First-principles data

CCSD(T)//ωB97X-D3(BJ) gives the gas-phase dissociative electron attachment e⁻ + Mg(OH)(OEt) → Mg(OEt)⁻ + OH (remark: not checked against measurements) a 0 K thermochemical limit for the reaction of 3.47 eV.